Computed values

PBE+rVV10L predicts that Mo2S2SeTe (#156) ((0001)-plane biaxial strain: +0.5%) has a V/N of 20.7 Å³ per atom.
MACE-MPA-0 (machine-learned potential) predicts that GaAgOS (#156) has a V/N of 17.4 Å³ per atom.